Computed values

Nb₃Mo₂C [P4/nmm], spin-paired calculation by DFT-r2SCAN => calculated band gap 0.00 eV
SrLa₂MnO₆ [Pmmn] by r²SCAN+U => calculated band gap 2.06 eV
ordered MoFeGe₀.₂₅Si₀.₇₅ [Pmn2₁] by DFT-r2SCAN => calculated band gap 0.00 eV
Mg₃MnScN₄ [P2/c] by DFT-HSE06 => calculated band gap 1.20 eV
Cr3SiP2 [Pnma] by DFT-r2SCAN => calculated band gap 0.00 eV
dilithium oxide (Li₂O) [P6̄] by DFT-r2SCAN => calculated band gap 6.02 eV [experiment: Li2O (Fm-3m): band gap 8.0 eV (single crystal)]
claudetite (As2O3) [P21/c] by evGW0 => calculated band gap 6.35 eV [experiment: band gap 4.0 eV (monoclinic)]
Be2Al6O11 [P-1] by DFT-HSE06 => calculated band gap 7.84 eV
AuAl₂TiS₅ [P3m1] by r²SCAN+rVV10 => calculated band gap 0.00 eV
TeS₄O₁₄ [P2₁/c] by r²SCAN+D4 => calculated band gap 4.09 eV
Ta₄Ge [P2] by DFT-r2SCAN => calculated band gap 0.00 eV
MnRuO₃(SO₄) [P1̄] by HSE06+D3 => calculated band gap 1.17 eV
LiVWO6 [Cm] by DFT-r2SCAN => calculated band gap 3.18 eV
WOsC [P6₃mc] by DFT-r2SCAN => calculated band gap 0.00 eV
BiPtAlSe₄ [C2/m] by r²SCAN+rVV10 => calculated band gap 0.00 eV
CsZn₄Fe₅S₁₂ [P1] by DFT-HSE06 => calculated band gap 2.25 eV